Calculated properties

According to r2SCAN ΔSCF on r2SCAN+rVV10 geometries, a Cl atom (in AlCl2; bonded to Al) of the adsorbed product of the step O-H* + AlCl3 → O-AlCl2* + HCl on amorphous Ta2O5 with 4.7 OH groups/nm² (coverage 0.79 per nm²) (remark: not checked against measurements; one small patch, and a learned potential made the glass; the surface is metastable, as it has a lower form; the product may have lower forms) has a core-level Cl 2p3/2 binding-energy shift (relative to Cl bonded to Al in gaseous AlCl3) of -3.52 eV, an initial-state part of the Cl 2p3/2 shift (relative to Cl bonded to Al in gaseous AlCl3) of -2.56 eV and a final-state (screening) part of the Cl 2p3/2 shift (relative to Cl bonded to Al in gaseous AlCl3) of -0.96 eV.
According to hybrid DFT (HSE06), Li_i-Ti_Hf in m-HfO2 (charge -1, spin 1, about C1 symmetry, nucleus: Hf with 7 O at 2.06 to 2.25 Å, 3.53 Å from the atom with the most spin) (remark: hardly checked against measurements for such a metal; the isotropic part lacks core polarization) has an isotropic ¹⁷⁷Hf hyperfine coupling a of 3.83 MHz and an axial ¹⁷⁷Hf hyperfine coupling b (A∥ = a + 2b) of -0.10 MHz.